Computed values

Ga$_{3}$In$_{2}$AsSb$_{4}$ (space group Imm2, orthorhombic), (100) facet, 4.4 Å film by WC -> theoretical VBM–CBM gap 0.87 eV
Ti$_{2}$HfSi$_{2}$ (space group P4/mbm, tetragonal), (100) facet, 6.9 Å film by HSE -> theoretical VBM–CBM gap 0.00 eV
Ni$_{4}$Rh$_{3}$, (001)-oriented film, about 12 Å thick ({100} on the underlying cubic axes), with Co for the outermost Rh by HISS -> theoretical VBM–CBM gap 0.00 eV
AlIn$_{8}$, (100)-oriented film, about 10 Å thick, with Cd for the outermost In by optB88-vdW -> theoretical VBM–CBM gap 0.00 eV
InTi$_{2}$N (space group R3m, rhombohedral), (11$\bar{2}$0) facet, 4.6 Å film by HISS -> theoretical VBM–CBM gap 0.00 eV; vs expt.: bulk InTi2N (Cr2AlC type, P63/mmc): band gap 0 eV (a metal, no gap)
HgCa$_{2}$O$_{3}$ (space group Immm, orthorhombic) by r²SCAN -> theoretical VBM–CBM gap 1.01 eV
AlAu$_{8}$Pd$_{2}$ (space group C2/m, monoclinic), (100) facet, 6.9 Å film by GGA-PBEsol -> theoretical VBM–CBM gap 0.00 eV
arsenopyrite-type FeAsTe by HSE -> theoretical VBM–CBM gap 1.65 eV
CuCoRu$_{2}$ (space group P$\bar{6}$m2, hexagonal), (11$\bar{2}$0) facet, 3.9 Å film by HSE -> theoretical VBM–CBM gap 0.00 eV
CuLaCaTe$_{3}$ (space group P2$_{1}$/m, monoclinic) by HSE03 -> theoretical VBM–CBM gap 0.99 eV
Y$_{6}$N$_{5}$F, (010)-oriented film, about 10 Å thick ({110} on the underlying cubic axes) by DFT-LDA -> theoretical VBM–CBM gap 0.00 eV
Ta3NbMn2, (110) film, about 9 Å thick ({110} on the underlying cubic axes), with Re for the outermost Mn by vdW-DF3-opt1 -> theoretical VBM–CBM gap 0.00 eV
CuYOSe (space group P4/nmm, tetragonal), (100) facet, 5.8 Å film by mBEEF -> theoretical VBM–CBM gap 0.68 eV; vs expt.: bulk CuYOSe (P4/nmm): optical gap 2.58 eV (polycrystal, bulk)
AlIn$_{2}$NP$_{2}$ (space group Imm2, orthorhombic), (010) facet, 5.9 Å film by r2SCAN+D3(BJ) (remark: doubtful: the gap is so narrow that the bands may be crossed or inverted) -> theoretical VBM–CBM gap 0.03 eV
RhLaSi (space group P2$_{1}$3, cubic) by rMS-RPBEl -> theoretical VBM–CBM gap 0.00 eV; vs expt.: band gap 0 eV (cubic, a metal, no gap)
BaS$_{6}$ (space group C2/c, monoclinic) by TPSSh -> theoretical VBM–CBM gap 1.94 eV
Hf$_{3}$CSb (space group Cmcm, orthorhombic) by rev-vdW-DF2 -> theoretical VBM–CBM gap 0.00 eV
NbPd2, (110) film, about 9 Å thick, with Hf for the outermost Nb by HSE12s -> theoretical VBM–CBM gap 0.00 eV
Zn$_{3}$HgSe$_{4}$ (space group P3m1, trigonal), (11$\bar{2}$0) facet, 6.1 Å film by HSE -> theoretical VBM–CBM gap 2.66 eV
scheelite-type RuKO$_{4}$ by HSE (remark: doubtful) -> theoretical VBM–CBM gap 1.29 eV
Tl$_{2}$NaKO$_{2}$ (space group Cm, monoclinic), (010) facet, 5.3 Å film by HSE -> theoretical VBM–CBM gap 1.50 eV
Al$_{3}$Cu$_{3}$Ni (space group R3m, rhombohedral), (11$\bar{2}$0) facet, 5.4 Å film by HSEsol -> theoretical VBM–CBM gap 0.00 eV
Ga$_{5}$Rh$_{6}$Sc (space group Cmmm, orthorhombic), (010) facet, 6.4 Å film by HSE -> theoretical VBM–CBM gap 0.00 eV
VN (space group I4$_{1}$md, tetragonal) by HISS -> theoretical VBM–CBM gap 0.57 eV; vs expt.: VN (NaCl type, Fm-3m): band gap 0 eV (a metal, no gap)